[r2SCAN-L] HfGa2 in Cmmm, (100) surface plane, film thickness 7.9 Å: work function = 4.22 eV
[optB86b-vdW] TaPt2Ni in Pmmn, (100) surface plane, film thickness 11.0 Å: work function = 5.17 eV
[MVS] TaMoN in P4/nmm, (101) surface plane, film thickness 11.4 Å: work function = 4.68 eV
[HSE06] Pt2Au2Cu3 in P-1, (010) surface plane, film thickness 10.7 Å (remark: doubtful): work function = 5.09 eV
[r2SCAN+SOC] ZrNb2Mo in P4/mmm, (110) surface plane, film thickness 6.8 Å: work function = 4.43 eV
[HSEsol] Ti4Nb4Ir in I4/mmm, (100) surface plane, film thickness 9.6 Å: work function = 3.47 eV
[r2SCAN] LaZr2Ga2 in I4/mmm, (100) surface plane, film thickness 8.5 Å: work function = 3.35 eV
[r2SCAN] Ti4Ru5Ge in P4/mmm, (101) surface plane, film thickness 6.0 Å: work function = 3.69 eV
[PBEsol] Rb2LiTiCl6 in P-3m1, (10-10) surface plane, film thickness 12.1 Å: work function = 3.38 eV
[HSE06] TiCuGeSi in P4/nmm, (100) surface plane, film thickness 5.4 Å: work function = 4.43 eV
[PBEsol] La2PAs in P4/mmm, (110) surface, 6.0 Å film: work function = 3.60 eV
[HSE06] Zr2TaGe6 in C222, (001) surface, 6.9 Å film: work function = 3.82 eV
[PBEsol] Ti2Ni in Cmcm, (110) surface plane, film thickness 8.5 Å: work function = 3.94 eV
[HISS] Ag2In in Pnma, (010) surface plane, film thickness 6.3 Å: work function = 4.00 eV
[LDA] NiAuSn4 in P21/c, (010) surface plane, film thickness 12.7 Å: work function = 4.46 eV
[PBEsol] BaSrPtZn in R3m, (11-20) surface plane, film thickness 6.7 Å: work function = 2.78 eV
[HSE06] Pt5NiCu4 in P4/mmm, (110) surface plane, film thickness 5.8 Å (remark: doubtful): work function = 5.10 eV
[PBEsol] Pt4Au, (101) thin film, thickness ≈ 10 Å, indexed as {531} in the underlying cubic cell, Cu substituted for the outermost Pt: work function = 5.00 eV
[r2SCAN+SOC] Ag6Al in R-3, (11-20) surface plane, film thickness 11.3 Å: work function = 4.15 eV
[PBEsol] BaZnInGa2 in Imm2, (010) surface plane, film thickness 11.3 Å: work function = 3.59 eV
[LDA] CrRu2 in Pnma, (100) surface, 7.7 Å film: work function = 4.46 eV
[SOGGA] ScMnSi, (100) thin film, around 8 Å in thickness, indices relative to the ordered structure's axes, outermost Mn exchanged for Fe: work function = 3.76 eV
[r2SCAN] Mg2ScZn in P4mm, (110) surface, 13.3 Å film: work function = 3.59 eV
[HSE06] Rh2Si in Pnma, (100) surface plane, film thickness 8.0 Å: work function = 4.38 eV
[optB88-vdW] Co4Pd in R-3m, (10-11) surface plane, film thickness 8.8 Å: work function = 4.51 eV
[SG4] Mg6AgAl in I4/mmm, (100) surface, 8.9 Å film: work function = 3.73 eV
[r2SCAN-L] Ag3GaAl2 in Pmmn, (010) surface plane, film thickness 17.5 Å: work function = 4.01 eV
[r2SCAN+D3(BJ)] PdAl3 in Pnma, (100) surface, 16.8 Å film: work function = 4.17 eV
[r2SCAN] Cs2Pd3S4 in Fmmm, (110) surface plane, film thickness 10.8 Å (remark: doubtful: a missing or small moment may come from starting with too little spin, or none): work function = 4.01 eV
[PBEsol] CdSb2 in P-3m1, (0001) surface plane, film thickness 21.9 Å: work function = 4.91 eV
[HSEsol] LaZn2As2 in P-3m1, (11-20) surface plane, film thickness 8.5 Å: work function = 3.37 eV
[PBEsol] BaZrPd2Sb2 in P-3m1, (10-10) surface plane, film thickness 11.8 Å: work function = 4.24 eV